First-principles data

PBEsol run on LuZrSi₂ (Amm2) finished: isotropic aggregate VS = 3.339 km/s, elastic Debye temperature θD = 418.9 K
PET-OMat-S (machine-learned potential) run on Ag₂B₂SSe₃ (C2), C2 ordering, 33% unlike pairs finished: isotropic aggregate VS = 1.621 km/s, elastic Debye temperature θD = 206.3 K
optB88-vdW run on Al₂PoTe₂ (Imm2) finished: isotropic aggregate VS = 1.817 km/s, elastic Debye temperature θD = 185.8 K
Stillinger-Weber (force field) run on CdZn₃Se₃Te (Ima2) finished: isotropic aggregate VS = 2.360 km/s, elastic Debye temperature θD = 267.0 K
r²SCAN run on CrPt₂Cd (P4/mmm) finished: isotropic aggregate VS = 2.135 km/s, elastic Debye temperature θD = 284.6 K
PET-OMat-S (machine-learned potential) run on LiZrPdAl (P4̄3m) finished: isotropic aggregate VS = 2.802 km/s, elastic Debye temperature θD = 367.3 K
PBEsol run on Ni₁₂MgSi₃ (P4/mmm) finished: isotropic aggregate VS = 3.504 km/s, elastic Debye temperature θD = 529.5 K
PBEsol run on UFe5Si3 (P4/mmm) (remark: doubtful) finished: isotropic aggregate VS = 3.728 km/s, elastic Debye temperature θD = 532.1 K
HSE06 run on RuP (Immm) finished: isotropic aggregate VS = 2.145 km/s, elastic Debye temperature θD = 306.1 K
PET-OMat-S (machine-learned potential) run on MgHfPtZn (P4̄2m) finished: isotropic aggregate VS = 1.963 km/s, elastic Debye temperature θD = 253.7 K
PET-MAD-S 1.6 (machine-learned potential) run on MgAl₂Nb₆C₃ (Cc) finished: isotropic aggregate VS = 3.956 km/s, elastic Debye temperature θD = 530.9 K
SevenNet-0 (machine-learned potential) run on YSO (P1) finished: isotropic aggregate VS = 2.629 km/s, elastic Debye temperature θD = 334.1 K